formula & symmetry & system & theory & average DOS within approximately ±0.2 eV of the Fermi level [states/eV per atom] \\
\hline
NiPdSi₂ & Pmn2₁, No. 31 & uniaxial [010] strain of +2.4%, laterally clamped & DFT (PBE) & 0.263 \\